Crystal; System; Method; Remark; Shortest pseudocubic lattice parameter [Å]; Intermediate axis length of the pseudocubic unit cell [Å]; Longest pseudocubic lattice constant [Å]
monoclinic (P21/c) ZrO2 with Pb on 9.38% of the cation sites and compensating vacancies on 4.69% of the O sites; stress-free, one quasi-random Zr29Pb3O61 cell; r2SCAN+rVV10; not checked against measurements; 5.080; 5.283; 5.292
tetragonal (P42/nmc) HfO2 co-doped with 3.12 at.% Al and 3.12 at.% Nb (cation basis); stress-free, Hf30AlNbO64 SQS supercell, one configuration; hybrid DFT (HSE06); "not checked against measurements; the tetragonal cell is distorted, and is tetragonal only on average"; 5.070; 5.099; 5.249
HfO2 in the tetragonal P42/nmc phase with 6.25% tin substitution on the cation sublattice; lattice-matched to the polar phase's (001) plane under -2% biaxial strain, own minimum-energy orientation, cation disorder from a single Hf30Sn2O64 SQS; DFT-LDA; "not checked against measurements; the tetragonal cell is distorted, and is tetragonal only on average"; 4.878; 5.082; 5.182
yttrium-doped tetragonal ZrO2 (P42/nmc), 6.25% of cation sites, with O vacancies on 1.56% (compensating) plus 1.56% (uncompensated) of O sites; stress-free, Zr30Y2O62 SQS supercell, one configuration; DFT (PBEsol); not checked against measurements; 5.080; 5.090; 5.155
monoclinic (P21/c) ZrO2 with Sb on 12.5% of the cation sites and compensating vacancies on 3.12% of the O sites; stress-free, one quasi-random Zr28Sb4O62 cell; r2SCAN+rVV10; not checked against measurements; 5.175; 5.192; 5.401
antipolar orthorhombic (Pbca) Hf0.5Zr0.5O2 with B on 12.5% of the cation sites and compensating vacancies on 3.12% of the O sites; stress-free, one quasi-random Hf14Zr14B4O62 cell; DFT-LDA; not checked against measurements; 4.975; 5.040; 5.155
tetragonal P42/nmc HfO2 with Gd substituting 6.25% of the cation sites and charge-compensating vacancies on 1.56% of the O sites; lattice-matched to the polar phase's (111) plane under -2% biaxial strain, own minimum-energy orientation, cation disorder from a single Hf30Gd2O63 SQS; DFT (r2SCAN); "not checked against measurements; the tetragonal cell is distorted, and is tetragonal only on average"; 5.091; 5.121; 5.242
Ge-substituted Pbca ZrO2 (antipolar orthorhombic), Ge/(all cations) = 18.8%; stress-free, Zr26Ge6O64 SQS supercell, one configuration; DFT-LDA; not checked against measurements; 4.967; 5.031; 5.127
monoclinic (P21/c) HfO2 with Sc on 3.12% of the cation sites and F on 1.56% of the anion sites; stress-free, one quasi-random Hf31ScO63F cell; hybrid DFT (HSE06); not checked against measurements; 5.129; 5.171; 5.303
tetragonal (P42/nmc) Hf0.5Zr0.5O2 with Fe on 6.25% of the cation sites and compensating vacancies on 1.56% of the O sites; stress-free, one quasi-random Hf15Zr15Fe2O63 cell; hybrid DFT (HSE06); "not checked against measurements; the tetragonal cell is distorted, and is tetragonal only on average"; 5.073; 5.085; 5.207
polar orthorhombic (Pca21) ZrO2 with Ca on 3.12% of the cation sites and compensating vacancies on 1.56% of the O sites; clamped to the polar phase's (111) plane at -2% biaxial strain, in its own lowest orientation, one quasi-random Zr31CaO63 cell; DFT (r2SCAN); not checked against measurements; 5.044; 5.087; 5.242
tetragonal (P42/nmc) Hf0.5Zr0.5O2 co-doped with 12.5 at.% Ga and 12.5 at.% Ta (cation basis); stress-free, Hf12Zr12Ga4Ta4O64 SQS supercell, one configuration; DFT (PBEsol); not checked against measurements; 5.019; 5.024; 5.214
Ge-substituted Pbca ZrO2 (antipolar orthorhombic), Ge/(all cations) = 6.25%; lattice-matched to the polar phase's (111) plane under +2% biaxial strain, own minimum-energy orientation, cation disorder from a single Zr30Ge2O64 SQS; DFT (PBEsol); not checked against measurements; 5.067; 5.087; 5.279
monoclinic ZrO2 (P21/c) alloyed with Ce at 6.25% of the metal sites; lattice-matched to the polar phase's (001) plane under +3% biaxial strain, own minimum-energy orientation, cation disorder from a single Zr30Ce2O64 SQS; r2SCAN+rVV10; not checked against measurements; 5.138; 5.240; 5.447
tetragonal (P42/nmc) HfO2 co-doped with 3.12 at.% In and 3.12 at.% Ta (cation basis); stress-free, Hf30InTaO64 SQS supercell, one configuration; DFT-LDA; not checked against measurements; 5.004; 5.005; 5.113
orthorhombic Pca2₁ ZrO2; pinned to the (111) surface mesh of the polar phase at 0% biaxial strain, own lowest-energy film orientation; DFT (PBEsol); not checked against measurements; 5.050; 5.070; 5.257